| Formula | System | Theory | Remark | Infrared intensity (per cell, summed over both in-plane directions) [km/mol] |
|---|---|---|---|---|
| amorphous SiO2 surface model (OH coverage = 4.1 nm⁻²) | band of the rock of CH3 bonded to Si (the highest in wavenumber of 3 such; 2 modes per cell) at the reacting site after the step O-H* + SiMe3(NMe2) → O-SiMe2(NMe2)* + CH4, simulation cell of 1.5 nm² | DFT-PBEsol | not checked against measurements; one small patch, and a learned potential made the glass; the product may have lower forms; rough, from few k-points | 230 |
| clean, 2×1-reconstructed (001) face of silicon | band of the wag of SiH2 bonded to C and Si (mixed with the rock of CH3 bonded to Si; one mode per cell) at the reacting site after the step SiH3CH3(g) → SiH2CH3* + H* (at the two atoms of one dimer (bare Si and bare Si)), simulation cell of 2.4 nm² | DFT-PBEsol | not checked against measurements; the product may have lower forms; rough, from few k-points | 18 |